We ran r2SCAN meta-GGA on Ti4ZnSbN2 in P-6m2 and found that its antimony 5p occupation number per atom is 3.4, its Sb 5p-band center vs. E_F (occupied states) is -4.38 eV, its nitrogen 2p occupation number per atom is 4.1 and its N 2p-band center vs. E_F (occupied states) is -5.59 eV.
We ran r2SCAN meta-GGA on Dy2Te4O11 in C2/c, monoclinic and found that its Pugh ratio (K/G) is 1.49, its longitudinal sound velocity is 4.19 km/s, its speed of sound (transverse waves) is 2.50 km/s, its average sound velocity is 2.76 km/s, its Debye temp. is 337 K and its theoretical minimum κ_L is 0.86 W/m·K.
We ran r2SCAN+SOC on AgC4N3 in Ima2, orthorhombic and found that its valence-band spin splitting Δ_v is 7 meV and its spin-orbit-induced spin splitting in the conduction band is 0.00 meV.
When GaCa11P9 in Iba2, orthorhombic is calculated with r2SCAN meta-GGA, the electron effective mass along b is 1.0 mₑ, the electron effective mass along c is 1.9 mₑ and the m_e*[100] is 19 mₑ.